Task: estimate the r²SCAN result for Ti₂Nb₂As₃ (I2₁3) (remark: the magnetic order is undecided).
Answer: magnetic moment 0.22 μB/atom